Simulation summary

r2SCAN + one-dimensional multiphonon theory with HSE06 coupling gives the complex formed by H at an interstitial site and an O substitutional on N in gallium nitride GaN (total magnetic moment 0 μB for q = +2 and 1 μB for q = +1, metastable configuration at q = +2) (remark: one charge is never the lowest (negative U); the pair isn't bound at some charges; other routes probably dominate; such values missed their lab check badly, and real capture can be far faster) a σp (direct multiphonon, 300 K, q = +1) of 1.1e-24 cm².

HSE06 + one-dimensional multiphonon theory gives the complex formed by H at an interstitial site and an Al substitutional on Si in beta-Si3N4 [P63/m] (total spin moment of 1 μB in the -1 charge state and 0 μB in the -2 charge state) (remark: one charge is never the lowest (negative U); it has rearranged away from the named sites; the pair isn't bound at some charges; one vibration describes it poorly; from an extrapolated curve; other routes probably dominate; depends on where the coupling is taken; such values missed their lab check badly, and real capture can be far faster) a σp (direct multiphonon, 300 K, q = -2) of 2e-15 cm², a σp (direct multiphonon, 150 K, q = -2) of 3.8e-15 cm², a σp (direct multiphonon, 450 K, q = -2) of 1.7e-15 cm², a direct multiphonon rate coefficient for hole capture at T = 300 K into the defect with initial charge q = -2 of 2.4e-08 cm³/s and an activation energy of the hole capture cross section near 300 K for charge state -2 of -0.02 eV.

HISS + one-dimensional multiphonon theory with HSE06 coupling predicts that H at an interstitial site in α-quartz GeO2 [P3121] (total spin moment of 1 μB in the 0 charge state and 0 μB in the -1 charge state) (remark: one charge is never the lowest (negative U); one vibration describes it poorly; near or past the s-wave limit, so it only shows fast capture; such values missed their lab check badly, and real capture can be far faster) has a direct non-radiative multiphonon capture cross-section for electrons at 300 K, defect initially in charge state 0 of 1.6e-13 cm².

r2SCAN + one-dimensional multiphonon theory with HSE06 coupling gives an Al-on-N antisite in aluminum nitride AlN (total spin moment of 0 μB in the +4 charge state and 1 μB in the +3 charge state) (remark: the same atoms are lower as another defect; one charge is never the lowest (negative U); an unsure charge correction; one vibration describes it poorly; the repulsion is overstated; such values missed their lab check badly, and real capture can be far faster) a σp (direct multiphonon, 300 K, q = +3) of 4.6e-24 cm².

HSE06 + one-dimensional multiphonon theory predicts that a missing B atom in hexagonal BN (total magnetic moment 1 μB for q = -2 and 0 μB for q = -3, metastable configuration at q = -3) (remark: an unsure charge correction; the repulsion is overstated; such values missed their lab check badly, and real capture can be far faster) has a direct non-radiative multiphonon capture cross-section for electrons at 300 K, defect initially in charge state -2 of 6.4e-23 cm², a direct non-radiative multiphonon capture cross-section for electrons at 450 K, defect initially in charge state -2 of 7.9e-22 cm², a Cn (300 K, direct multiphonon capture, defect charge q = -2 before capture) of 6.9e-16 cm³/s and an Ea of the electron capture cross section around 300 K, defect initially in charge state -2 of 0.17 eV.

HSE06 + one-dimensional multiphonon theory predicts that the complex formed by a missing C atom and a F substitutional on C in 4H-SiC (one C(h) and one C(k) site, total magnetic moment 0 μB in charge state +1 and 1 μB in charge state 0, metastable configuration for charge 0) (remark: it has rearranged away from the named sites; from an extrapolated curve; such values missed their lab check badly, and real capture can be far faster) has a direct non-radiative multiphonon capture cross-section for electrons at 300 K, defect initially in charge state +1 of 1.4e-14 cm², a direct non-radiative multiphonon capture cross-section for electrons at 150 K, defect initially in charge state +1 of 2.2e-14 cm², a direct non-radiative multiphonon capture cross-section for electrons at 450 K, defect initially in charge state +1 of 1.1e-14 cm², a Cn (300 K, direct multiphonon capture, defect charge q = +1 before capture) of 2.7e-07 cm³/s and an Ea of the electron capture cross section around 300 K, defect initially in charge state +1 of -0.01 eV.

r2SCAN + one-dimensional multiphonon theory with HSE06 coupling gives the complex formed by a W substitutional on In and a Hf substitutional on In in indium gallium zinc oxide InGaZnO4 [P2/m] (ordered cations, on the In site with 6 O neighbours (mean 2.19 Å) and the In site with 6 O neighbours (mean 2.19 Å), spin 1 μB at q = +3 and 2 μB at q = +2, metastable configuration at q = +2) (remark: the pair isn't bound at some charges; from an extrapolated curve; such values missed their lab check badly, and real capture can be far faster) a direct non-radiative multiphonon capture cross-section for electrons at 300 K, defect initially in charge state +3 of 8.9e-16 cm².

DD-r2SCAN + one-dimensional multiphonon theory with HSE06 coupling gives the complex formed by H at an interstitial site and a Ta substitutional on Hf in ordered Hf0.5Zr0.5O2 [Pc] (total spin moment of 0 μB in the -2 charge state and 1 μB in the -3 charge state) (remark: from an extrapolated curve; such values missed their lab check badly, and real capture can be far faster) a direct non-radiative multiphonon capture cross-section for electrons at 300 K, defect initially in charge state -2 of 1.8e-18 cm².